DFT results

amorphous InGaZnO4 (cooled at 3 K/ps), O atom (bonded to 2 In and 1 Ga; 2.77 Å from the defect) at an O vacancy holding one H (charge +1; as H on metal; the missing O was bonded to 1 Ga and 2 Zn; nearest metals Ga at 1.5 Å, Zn at 2.0 Å, Zn at 2.6 Å, Ga at 2.9 Å and Ga at 2.9 Å) by LAK on r2SCAN geometries (remark: such values missed their lab check; a learned potential made the glass; includes a lasting rearrangement of the glass) -> C_Q(¹⁷O) 4.26 MHz